First-principles data

Sc$_5$IrZn$_4$(101) in No. 123, 12.8 Å slab by r2SCAN+rVV10 → surface energy γ 1.86 J/m^2
ordered RbMg$_{0.5}$Cd$_{0.5}$F$_3$(110) in No. 225, 9.0 Å slab by DFT (r2SCAN) → surface energy γ 0.93 J/m^2
V6CrGe in Pm-3, neutral H interstitial, 32-atom cell by DFT-LDA → density of states N(E) averaged over approximately E$_F$ ± 0.4 eV 0.912 states/eV per atom
Cu$_2$CdSiSe$_3$Te in No. 8 by DFT (PBEsol) → cell volume per atom 23.3 A^3/atom
KBiTe2 in R-3m, (10-10) surface, 7.8 Å film by HISS → calculated direct band gap 0.208 eV
Sc$_2$NbPt$_9$ in No. 123 by r2SCAN+rVV10 → density of states N(E) averaged over approximately E$_F$ ± 0.4 eV 0.377 states/eV per atom
InSn$_5$GaBi in No. 123 by GAM (remark: doubtful: it includes the strain energy of another functional's geometry) → E$_{form}$ -0.03 eV atom⁻¹
CaRh2Ge2 in I4/mmm, neutral Ge interstitial, 25-atom cell by DFT (r2SCAN) → density of states N(E) averaged over approximately E$_F$ ± 0.4 eV 0.397 states/eV per atom